{"compound": "IrAl", "space_group": "Pm-3m, cubic", "system": "Nb_Ir defect", "method": "PBEsol on r2SCAN geometries", "remark": "not checked against measurements", "solution energy of Nb relative to bulk Nb and bulk Ir [eV]": 2.14}
{"compound": "an extra Nb atom in amorphous TaB2", "system": "relaxed from the largest voids, mean over sites", "method": "PBEsol on r2SCAN geometries", "remark": "not checked against measurements; a learned potential made the glass", "solution energy relative to bulk Nb [eV]": -0.50}
{"compound": "RuSi (ruthenium monosilicide)", "space_group": "Pm-3m, cubic", "system": "Mo_Ru defect, element-rich limits at μi = μi(pure element) or where a vacancy formation energy reaches zero, other compounds neglected", "method": "RPBE on r2SCAN geometries", "remark": "not checked against measurements; may not be converged with the cell's size", "dissolution energy of Mo from bulk Mo (Ru-rich) [eV]": -0.04, "dissolution energy of Mo from bulk Mo (Si-rich) [eV]": -0.51}
{"compound": "NbAl3 (niobium trialuminide)", "space_group": "I4/mmm, tetragonal", "system": "V_Nb–He complex, He with 12 Al in its coordination shell, energy to create the vacancy included, uptake from He gas, Nb removed to a pure Nb reservoir", "method": "r2SCAN+rVV10 on rescaled r2SCAN geometries", "remark": "not checked against measurements", "E_sol (no ZPE) [eV]": 3.82, "solution energy with zero-point vibrational energy (ZPVE) evaluated at the r2SCAN level [eV]": 3.90}
{"compound": "Mo3Al", "space_group": "Pm-3n", "system": "Ca on Mo's site", "method": "DFT (r2SCAN)", "remark": "not checked against measurements", "solution energy of Ca relative to bulk Ca and bulk Mo [eV]": 3.46}
{"compound": "TaN (tantalum(III) nitride)", "space_group": "P-6m2, hexagonal", "system": "Ca_Ta defect", "method": "DFT (r2SCAN)", "remark": "not checked against measurements; a structure wasn't relaxed in its final electronic state", "solution energy of Ca relative to bulk Ca and bulk Ta [eV]": 2.87}
{"compound": "amorphous SnO2 network", "system": "one N2 molecule, energetically preferred site in one glass model, centered 1.88 Å from the nearest atom of the unperturbed network, closest approach N–O at 2.39 Å", "method": "r2SCAN+rVV10", "remark": "not checked against measurements; a learned potential made the glass; for the intact gas, which may also react with the glass", "incorporation energy relative to the isolated gas species (negative if bound) [eV]": 2.17, "change in zero-point energy on dissolution [eV]": 0.08}
{"compound": "an extra Rh atom in amorphous As2Se3", "system": "charge +2, Fermi level at mid-gap, mean over cells' lowest sites", "method": "r2SCAN+rVV10 on r2SCAN geometries", "remark": "not checked against measurements; a learned potential made the glass; the guest binds to a flaw of the glass in some cells; charge or spin leaves the guest in some cells", "solution energy relative to bulk Rh [eV]": 0.41, "E_sol (ref. free Rh atom) [eV]": -5.38}
{"compound": "single interstitial Mg atom in a-W64B20N16", "system": "relaxation started from the biggest holes in the network, averaged over sites", "method": "PBEsol on r2SCAN geometries", "remark": "not checked against measurements; a learned potential made the glass; the glass settled further at some sites", "solution energy relative to bulk Mg [eV]": 0.68}
{"compound": "NiSi2 (nickel disilicide)", "space_group": "Fm-3m, cubic", "system": "C_i defect, most favorable C site, 3 Si + 1 Ni coordination, μ_C = μ(diamond)", "method": "DFT (r2SCAN)", "remark": "not checked against measurements", "E_sol (no ZPE) [eV]": 3.47}
{"compound": "Ti3SiC2", "space_group": "P63/mmc", "system": "Ga on Si's site", "method": "DFT (r2SCAN)", "remark": "not checked against measurements", "solution energy of Ga relative to bulk Ga and bulk Si [eV]": -0.03}
{"compound": "CuAl2 (copper dialuminide)", "space_group": "I4/mcm, tetragonal", "system": "vanadium-for-Al substitution, element-rich limits at μi = μi(pure element) or where a vacancy formation energy reaches zero, other compounds neglected", "method": "PBEsol on r2SCAN geometries", "remark": "not checked against measurements", "dissolution energy of V from bulk V (Cu-rich) [eV]": 0.54, "dissolution energy of V from bulk V (Al-rich) [eV]": 0.80}
{"compound": "Ni2Al3", "space_group": "P-3m1, trigonal", "system": "Cd_Al defect, lowest-energy inequivalent site, rich limits bounded by the elemental phases or spontaneous vacancy formation, competing compounds not considered", "method": "RPBE on r2SCAN geometries", "remark": "not checked against measurements", "dissolution energy of Cd from bulk Cd (Ni-rich) [eV]": 0.47, "dissolution energy of Cd from bulk Cd (Al-rich) [eV]": 1.46}
{"compound": "Ta4N5", "space_group": "I4/m, tetragonal", "system": "Bi_Ta defect", "method": "DFT (r2SCAN)", "remark": "not checked against measurements", "solution energy of Bi relative to bulk Bi and bulk Ta [eV]": 7.74}
{"compound": "TiB2 (titanium diboride)", "space_group": "P6/mmm, hexagonal", "system": "Ge_B defect", "method": "DFT (r2SCAN)", "remark": "not checked against measurements; may not be converged with the cell's size", "solution energy of Ge relative to bulk Ge and bulk B [eV]": 4.50}
{"compound": "an extra Ni atom in amorphous LaAlO3", "system": "charge -1, Fermi level at mid-gap, mean over cells' lowest sites", "method": "DD-PBE0 on r2SCAN geometries", "remark": "not checked against measurements; a learned potential made the glass; charge or spin leaves the guest in some cells", "E_sol (ref. free Ni atom) [eV]": 0.29}